Calculated properties

Crystal  Space group  Case  Method  Remark  Result
monoclinic hafnium(IV) oxide  -  interstitial C, charge +3, spin 1/2, about C1 symmetry, nucleus: O with 4 Hf at 2.10 to 2.29 Å, 2.44 Å from the atom with the most spin  HSE06  this charge is never the stable one  net p spin on the atom (in its PAW sphere) 0.030 electrons
an O vacancy holding one H in amorphous InGaZnO4 of low density (5.53 g/cm³)  -  mean over sites  DD-PBE0 + transition-state theory with r2SCAN prefactors  a learned potential made the glass; not checked against measurements  log10 of the lowest-barrier hop's rate per second (charge +1, from H on metal to a hydroxyl, at 100 °C) -1.8; log10 of the lowest-barrier hop's rate per second (charge +1, from H on metal to a hydroxyl, at 250 °C) 2.5; log10 of the lowest-barrier hop's rate per second (charge +1, from H on metal to a hydroxyl, at 400 °C) 4.9
F-substituted hydroxylated α-Al₂O₃(0001), initially 15.3 bridging OH per nm², with 15.3 per nm² of them replaced by F  -  removal of one surface atom as AlF3(g), 1.37 nm² cell  RPBE//r2SCAN+rVV10  not checked against measurements; an upper bound  removal energy (at the easiest site found, with any ligands taken from the surface) 2.34 eV
amorphous In-Ga-Zn oxide (In:Ga:Zn = 4:1:1)  -  O atom (bonded to 3 In and 1 Zn; 3.02 Å from the defect) at an O vacancy holding one H (charge +1; as H on metal; the missing O was bonded to 3 In and 1 Ga; nearest metals In at 2.2 Å, In at 2.3 Å, Zn at 2.8 Å, In at 2.8 Å and Ga at 3.3 Å)  HSE06 on r2SCAN geometries  such values missed their lab check; a learned potential made the glass  quadrupole coupling C_Q of ¹⁷O 3.22 MHz
α-quartz silicon(IV) oxide  -  complex formed by a native O interstitial and interstitial H, charge -1, C1 symmetry, local vibrational mode: the only one, mainly a stretch of O-H  r²SCAN  -  harmonic wavenumber 3846 cm-1; harmonic wavenumber (D in place of the defect's H) 2798 cm-1; harmonic wavenumber (¹⁸O in place of ¹⁶O at an O 0.96 Å from the defect's H) 3834 cm-1
an extra Rh atom in amorphous Ta50N32O18  -  relaxed from the largest voids, mean over sites  r²SCAN  this method missed its lab check; a learned potential made the glass; the glass settled further at some sites; other atoms move most in some hops; single hops understate the barrier to diffusion  barrier of the easiest single hop 1.88 eV; solution energy at the easiest hop's saddle (against bulk Rh) 1.72 eV
trisilicon tetranitride  -  N recoil, β-Si3N4 structure, off the threefold axes, bonded to 3 Si, 182-atom cell at 0 K, kicked along [-0.03 -0.1 0.13 1], 60° from pointing at a bonded neighbour, on a line that passes 0.3 Å from the Si atom 3.4 Å ahead, one trajectory after a recoil of 56.3 eV  r2SCAN molecular dynamics  -  potential energy over the perfect crystal's (at 26.09 fs) 26.95 eV; potential energy over the perfect crystal's (at 38.86 fs) 40.42 eV; potential energy over the perfect crystal's (at 58.11 fs) 40.29 eV; potential energy over the perfect crystal's (at 88.94 fs) 34.96 eV; potential energy over the perfect crystal's (at 130.76 fs) 27.41 eV; potential energy over the perfect crystal's (at 195.1 fs) 25.63 eV
tetragonal (P42/nmc) HfO2 with Sn on 6.25% of the cation sites  -  clamped to the polar phase's (111) plane at -2% biaxial strain, in its own lowest orientation, one quasi-random Hf30Sn2O64 cell  r2SCAN+rVV10  the tetragonal cell is distorted, and is tetragonal only on average  density 10.116 g/cm³; effective polar phonon frequency 286 cm-1
Ca-doped m-HfO₂ (P21/c), 3.12 cat% Ca, with 1.56% compensating O vacancies  -  clamped to the polar phase's (111) plane at +1% biaxial strain, in its own lowest orientation, one quasi-random Hf31CaO63 cell  r²SCAN  not checked against measurements  energy relative to the polar Pca21 film 26.4 meV per formula unit
4H-carborundum  -  Sn-on-C substitution, 4H polytype, hexagonal (h) C site, neutral, 1e20 defects/cm³, averaged over directions  PBEsol (partly with r2SCAN force constants) + T-matrix and Boltzmann transport  the same calculation in r2SCAN missed its lab check; from a small supercell, whose images affect the defect strongly  lattice thermal conductivity at 200 K 197 W/(m K); lattice thermal conductivity at 400 K 107 W/(m K); lattice thermal conductivity at 600 K 77.5 W/(m K)
[Cu(HPO₄)(H₂O)₄] (solvent: water)  -  square pyramidal, doublet, ligand bound by 1 phosphoryl O, protonated at phosphoryl O; ligand, in any protonation state: phosphate  B3LYP-D4/C-PCM with no outer waters  -  bond length from Cu to the ligand's phosphoryl O 1.928 Å; shortest bond length from Cu to water 2.014 Å; longest bond length from Cu to water 2.298 Å
gas-phase ligand exchange Ni(CH2CHCH2)Cp + AlI3 → NiCpI + Al(CH2CHCH2)I2  -  -  PW6B95-D3(BJ)//ωB97X-D3(BJ)  not checked against measurements  reaction enthalpy at 298 K 27.5 kJ/mol
gaseous GaH(OtBu)  -  name: (tert-butoxo)hydridogallium  ωB97M-V//ωB97X-D3(BJ)  -  change in the cation's energy on relaxing from the neutral's geometry -1.13 eV; change in the anion's energy on relaxing from the neutral's geometry -0.48 eV
brookite TiO2 with 4 Y for Ti and 2 O vacancies in 8 formula units  -  lowest arrangement found, stress-free, space group P21/c  r2SCAN+rVV10  not checked against measurements; the brookite cell is probably only metastable; the brookite cell is partly reconstructed; the brookite cell's phonons weren't tested  shortest lattice constant 5.413 Å; middle lattice constant 5.590 Å; longest lattice constant 10.716 Å; volume per formula unit 39.79 Å³; largest displacement from an ideal site 1.24 Å
Ir(111) with a quarter monolayer of O adsorbed at fcc hollows in a (2×2) pattern  -  C atom (in CO; bonded to O, and to O and Ir of the surface) of reacted dicobalt hexacarbonyl tert-butylacetylene (split into C10H10Co2O4 (on Ir), CO (on Ir and O) and CO2 (with O from the slab, with no bond to the surface)), coverage 0.98 per nm²  r2SCAN on r2SCAN+rVV10 geometries  other products may be lower  Bader charge of C (ground state) 1.58 e; Bader charge of C (with the core hole, counting its charge) 0.57 e; adsorbate's gain of Bader electrons with the core hole (which overstates the charge transfer) 1.51
amorphous In-Ga-Zn-O (In:Ga:Zn = 5:1:6)  -  O atom (neighbours Zn at 1.97 Å (which has 4 O), Zn at 2.02 Å (4 O), In at 2.11 Å (5 O), Zn at 2.12 Å (5 O)), defect-free, quenched sample 1, 1 eV broadening, energy scale calibrated to ZnO's measured peak  r2SCAN with a full core hole  such values missed their lab check; a learned potential made the glass  onset of the O K-edge absorption (where the cross-section reaches 0.25 Mb) 531.59 eV; centroid of the O K-edge absorption (over 528 to 548 eV) 538.48 eV; peak energy of the O K-edge absorption (1st of 3 peaks) 533.7 eV; peak energy of the O K-edge absorption (2nd of 3 peaks) 537.6 eV; peak energy of the O K-edge absorption (3rd of 3 peaks) 540.8 eV
clean Si(001)-2×1  -  band of the Ge-B stretch of BH2 bonded to Ge (one mode per cell) at the reacting site after the step BH3(g) → BH2* + H* (at neighbouring atoms of two dimers in one row (bare Si and bare Ge)), 2.4 nm² cell  r2SCAN+rVV10  the product may have lower forms  harmonic wavenumber 572 cm-1; harmonic wavenumber with D in place of H 528 cm-1
amorphous In-Zn-O with In:Zn = 1:3  -  O atom (bonded to 4 Zn; 3.08 Å from the defect) at interstitial H (charge -1; as H on metal; nearest metals Zn at 1.6 Å, Zn at 1.9 Å, In at 2.9 Å, Zn at 3.0 Å and Zn at 3.0 Å)  r²SCAN  such values missed their lab check; a learned potential made the glass; usually not the lowest form at this charge; the sign means little, as η is near 1  quadrupole coupling C_Q of ¹⁷O 2.28 MHz; field-gradient asymmetry η 1
gaseous Ru(acac)⁺  -  triplet, cation of: (acetylacetonato)ruthenium  PBE0-D3(BJ)//ωB97X-D3(BJ)  -  electronic energy of the quintet relative to the triplet 0.37 eV
gaseous MnH  -  name: manganese monohydride  ωB97M-V//ωB97X-D3(BJ)  not checked against measurements; a ground state's spin is unsure  vertical ionization energy 7.06 eV; adiabatic ionization energy 6.97 eV; vertical electron affinity 0.90 eV; adiabatic electron affinity 0.93 eV
Cu(111) with an adatom  -  reaction Cu* + Hhfac(g) → Cu(hfac)(g) + 0.5 H2(g) at the added Cu atom (originally bonded to 3 Cu), 1.37 nm² cell  rev-vdW-DF2//r2SCAN+rVV10  not checked against measurements  overall reaction energy per atom removed 1.22 eV
cyclo[C(CHC)CCCHCH] adsorbed on Rh(211)  -  -  rev-vdW-DF2  -  shortest bond from adsorbate C to surface Rh 1.96 Å; longest C-C bond length within the adsorbate 1.48 Å
reaction 27/4 RhSi(s) + [RhCl3]2(g) → 7/4 Rh5Si3(s) + 3/2 SiCl4(g)  -  -  rev-vdW-DF2  this method missed its lab check, putting depositions too far uphill  electronic reaction energy -7.29 eV; reaction free energy with each gas at 1 bar (200 °C) -7.53 eV; reaction free energy with each gas at 1 bar (300 °C) -7.58 eV; reaction free energy with each gas at 1 bar (400 °C) -7.62 eV
180° wall between polar domains on the (112̄0) plane of wurtzite Al₀.₉₁₇Yb₀.₀₈₃N  -  the armchair inversion boundary, one random arrangement of 240 sites  HSE06 on r2SCAN+rVV10 geometries  not checked against measurements  wall energy 246 mJ/m²; mean barrier for the wall to move one step, held flat 273 mJ/m²
gaseous CrCl⁻  -  septet, anion of: chromium monochloride  PBE0-D3(BJ)//ωB97X-D3(BJ)  the quintet is spin-contaminated, so the true gap may differ much; a ground state's spin is unsure  electronic energy of the quintet relative to the septet 0.26 eV
w-aluminium nitride  -  Zr-on-Al substitution, net spin 1 μB at charge 0 and 2 μB at charge -1  HSE06 + one-dimensional multiphonon theory  depends on where the coupling is taken; such values missed their lab check badly, and real capture can be far faster  direct multiphonon capture cross-section at 300 K (electron capture at charge 0) 2.4e-18 cm²; direct multiphonon capture cross-section at 150 K (electron capture at charge 0) 3.2e-18 cm²; direct multiphonon capture cross-section at 450 K (electron capture at charge 0) 2.1e-18 cm²; direct multiphonon capture coefficient at 300 K (electron capture at charge 0) 5.2e-11 cm³/s; activation energy of the capture cross-section near 300 K (electron capture at charge 0) -0.01 eV
fully strained In₀.₅Ga₀.₅P epilayer on GaAs(001)  -  model's 20 Ga atoms bonded to four P in the In0.5Ga0.5P in a stack  PBEsol on HSE06 geometries  atoms' shifts narrowly missed their lab check; one small model of the interface; the alloy is an ordered stand-in; includes this model's interface dipole  mean initial-state Ga 2p binding-energy shift (relative to the mean line inside the GaAs) 0.03 eV; lowest initial-state Ga 2p binding-energy shift (relative to the mean line inside the GaAs) 0.03 eV; highest initial-state Ga 2p binding-energy shift (relative to the mean line inside the GaAs) 0.05 eV
SiHCH₃* ⟶ SiCH₃* + H* at the Si-terminated (011) facet of IrSi (lattice constants b < a < c)  -  -  rev-vdW-DF2  this method missed its lab check; the saddle has no imaginary mode on a rigid slab  activation barrier from the adsorbed reactant 0.45 eV
dipalladium silicide  P6̄2m, No. 189  -  RPBE + defect scattering theory  not checked against measurements; the crystal distorts easily, so it may depend on the cell; a host atom left its site as it relaxed; may depend on the cell's size; may not be converged with the cell's size  residual resistivity per at.% of excess Si (dilute limit, with interstitial Si as the compensating defect) 53.6 μΩ cm
gaseous CrO2Br  -  name: bromodioxochromium  ωB97X-D3(BJ)  -  harmonic wavenumber (mode 1 of 6 in ascending order) 48 cm-1; harmonic wavenumber (mode 2 of 6 in ascending order) 168 cm-1; harmonic wavenumber (mode 3 of 6 in ascending order) 278 cm-1; harmonic wavenumber (mode 4 of 6 in ascending order) 452 cm-1; harmonic wavenumber (mode 5 of 6 in ascending order) 1092 cm-1; harmonic wavenumber (mode 6 of 6 in ascending order) 1104 cm-1
the gas-phase reaction CoBr2 + SiH4 → CoHBr + SiH3Br  -  -  PBE0-D3(BJ)  not checked against measurements  reaction enthalpy at 298 K 83.8 kJ/mol; reaction entropy at 298 K and 1 bar 23 J/(mol K)
Br in place of one Al atom 4.4 Å below the Al/Ir-terminated IrAl(110) surface  -  -  RPBE on rescaled rev-vdW-DF2 geometries  the same calculation in rev-vdW-DF2 missed its lab check on pure metals  substitution energy (Br taken from gaseous HBr minus ½ H2, Al returned to solid Al) 7.56 eV